Computed values

| formula | symmetry | functional | theoretical E_g [eV] |
|---|---|---|---|
| CaClSeTl | R3m | HSE06 | 3.12 |